| compound | symmetry | case | method | remark | result | measured |
|---|---|---|---|---|---|---|
| TaZr<sub>2</sub>C<sub>2</sub>Si | P3m1, no. 156 | - | PET-OMat-S (machine-learned potential) | without LO-TO splitting | ω<sub>max</sub>(Γ) 624 cm⁻¹ | - |
| VReS3Se | P3m1 | - | PBE+D3(BJ) | - | ΔH<sub>f</sub> -0.6 eV atom⁻¹ | - |
| Sn<sub>3</sub>CuO<sub>4</sub> | P4mm, no. 99 | -1.6% (100) biaxial strain | PBE+D3(BJ) | - | lattice parameter c 4.562 Å; mass density 6.091 g/cm^3; average nearest-neighbor distance 2.059 Å; d<sub>min</sub>(Cu–first shell) 1.956 Å; longest Cu bond length in the first coordination shell 1.956 Å; perpendicular strain ε<sub>⊥</sub> along the (100) normal 0.343 % | - |
| In<sub>7</sub>Bi | P-6m2, no. 187 | - | DFT (PBEsol) | - | lattice constant a 6.619 Å; lattice parameter c 5.527 Å; mass density 8.020 g/cm^3; average nearest-neighbor distance 3.293 Å | - |
| ZrTiO4 | P21 | -1.5% uniaxial strain along [010] | PET-OMat-S (machine-learned potential) | - | atomic volume 11 Å^3/atom | - |
| HfZr<sub>3</sub>S<sub>8</sub> | Cmmm, no. 65 | - | DFT (PBEsol) | - | atomic volume 19 Å^3/atom | - |
| Ta<sub>2</sub>Nb<sub>3</sub>TiC<sub>6</sub> | Pm, no. 6 | - | r2SCAN+rVV10 | doubtful: it includes the strain energy of another functional's geometry | ΔH<sub>f</sub> -0.8 eV atom⁻¹ | - |
| ilmenite-type NaNbO3 | R-3 | - | HSEsol | - | calculated band gap 5.6 eV | NaNbO3 (Pbcm): band gap 3.4 eV (photoconductivity) |
| In<sub>7</sub>AlP<sub>6</sub>Sb<sub>2</sub> | Pm, no. 6 | - | PET-OMat-S (machine-learned potential) | - | G<sub>Hill</sub> 27.17 GPa; Young's modulus E in the Hill approximation 69.39 GPa; ν<sub>VRH</sub> 0.277; theoretical Vickers hardness (H<sub>v</sub>, empirical model) 4.103 GPa; polycrystalline P-wave velocity 4.339 km/s; transverse sound velocity v<sub>t</sub> of the polycrystalline aggregate 2.410 km/s | - |
| Ge<sub>3</sub>Si<sub>3</sub>N<sub>8</sub> | R3, no. 146 | - | mBJ | - | electron effective mass 0.35 m₀ | - |
| Ti<sub>3</sub>Mo | Fm-3m, no. 225 | - | MACE-MPA-0 (machine-learned potential) | - | atomic volume 16 Å^3/atom | - |
| lonsdaleite (C) | - | - | DFT (PBEsol) | - | calculated E<sub>g</sub> (direct) 4.922 eV | C (diamond, Fd-3m): smallest direct gap 7.3 eV |